DFT results

Crystal	Symmetry	System	Theory	Result
Ti8Ta2Rh	P-1, triclinic	Nb atom occupying a Ti lattice site (Nb_Ti) (next to 1 Rh, 1 Ta and 9 Ti), substituted fraction x = 1/24	r2SCAN+rVV10	DOS within ~0.4 eV of E_F 1.225 states/eV per atom
D019 Ti3Sn	P63/mmc	(10-11) surface, 6.9 Å film	r2SCAN-L	work function 3.48 eV
(001) TiVGe surface	P4/nmm, tetragonal	film thickness 14.0 Å	r2SCAN	net magnetic moment μ 0.24 μB per atom
Sc4BBrCl4	C2/m	(010) surface, 7.1 Å film	r2SCAN	surface energy per unit area 0.99 J/m²